formula, space group, case, theory, remark, result
polar orthorhombic hafnium(IV) oxide, "Pca21, no. 29", "Sc_Hf–V_O, charge +2, spin 1/2, on the O site with 3 Hf at a mean 2.10 Å, about C1 symmetry, nucleus: O with 4 Hf at 2.14 to 2.21 Å, 2.69 Å from the atom with the most spin", HSE06, the electron may be partly the host's own, isotropic ¹⁷O hyperfine constant A_iso -2.75 MHz; ¹⁷O anisotropic HFCC A_aniso (A∥ = A_iso + 2A_aniso) -4.06 MHz; ¹⁷O NQCC -1.78 MHz; asymmetry parameter of the electric-field-gradient (EFG) tensor 0.34; spin density integrated over the atom's Voronoi cell 0.020 electrons; l = 0 projected spin population in the atom's PAW sphere 0.001 electrons
alpha-quartz SiO2, P3221, "As on Si's site next to Ga on Si's site, charge +1, spin 1/2, about C1 symmetry, nucleus: As with 4 O at 1.65 to 1.68 Å, part of the defect, 4.39 Å from the atom with the most spin", DD-PBE0 on HSE06 geometries, "HSE06, which gave the structure, may spread the hole too far", eQV_zz/h at the ⁷⁵As nucleus -42.6 MHz; spin density integrated over the atom's Voronoi cell 0.000 electrons